When the (010) surface of TiO2 (Pnma) (3.8 Å film) is calculated with DFT (PBE), the mean distance to the nearest neighbour is 1.823 Å, the distance between the film's outermost nuclei is 2.351 Å and the shortest distance between two atoms is 1.818 Å.
We ran DFT (PBE) on the (100) surface plane of IrNiGe₂ (Pmn2₁) (5.4 Å film) and found that its mean distance to the nearest neighbour is 2.408 Å, its distance between the film's outermost nuclei is 3.585 Å and its shortest distance between two atoms is 2.368 Å.